DFT (r2SCAN) run on Zn2CaO3 in Immm finished: computed E_g^dir = 2.507 eV
evGW@r²SCAN run on AlGa2InSb4 in P-42m, -1% biaxial strain in the (001) plane finished: computed E_g^dir = 1.004 eV
hybrid DFT (HSE06) run on Mg3SSe2 in Immm, +2% biaxial strain in the (001) plane finished: computed E_g^dir = 2.978 eV
DD-r²SCANH run on SnHf2S4Se2 in P-3m1, +5.4% shear strain between [0001] and [1-100] finished: computed E_g^dir = 1.999 eV
hybrid DFT (HSE06) run on InAgSTe in I2_12_12_1 finished: computed E_g^dir = 1.151 eV
DD-RSH-CAM run on K2CaIBr3 in Cm, +3% uniaxial strain along [010] finished: computed E_g^dir = 6.304 eV
hybrid DFT (HSE06) run on AlB2N3 in I-4m2, -0.5% biaxial strain in the (001) plane finished: computed E_g^dir = 5.050 eV
hybrid DFT (HSE06) run on IrHfLiGe in F-43m, +3% shear strain between [001] and [110] finished: computed E_g^dir = 2.120 eV